According to PBEsol ΔSCF on r2SCAN geometries, a pair made of a silicon dopant on an aluminum site and a beryllium dopant on an aluminum site in zinc blende AlAs (charge 0, atom: Be with 4 As at 2.29 to 2.35 Å, part of the defect) (remark: such values missed their lab check, which had only other elements; one k-point can split like atoms by about 0.3 eV) has a ΔE$_B$(Be 1s) relative to Be_Al (q = -1) of 0.35 eV.
According to PBEsol ΔSCF on r2SCAN geometries, a pair made of a titanium dopant on an aluminum site and a beryllium dopant on an aluminum site in 2H-AlN (charge 0, atom: Be with 4 N at 1.80 to 1.93 Å, part of the defect) (remark: such values missed their lab check, which had only other elements) has a ΔE$_B$(Be 1s) relative to Be_Al (q = -1) of 0.66 eV.
At the r2SCAN ΔSCF level, a pair made of a zirconium dopant on a gallium site and a beryllium dopant on a gallium site in β-Ga$_2$O$_3$ (charge 0, on the Ga site with 4 O at 1.84 to 1.87 Å and the Ga site with 6 O at 1.94 to 2.08 Å, atom: Be with 4 O at 1.62 to 1.74 Å, part of the defect) (remark: such values missed their lab check, which had only other elements) shows a ΔE$_B$(Be 1s) relative to Be_Ga (q = -1) of 0.51 eV.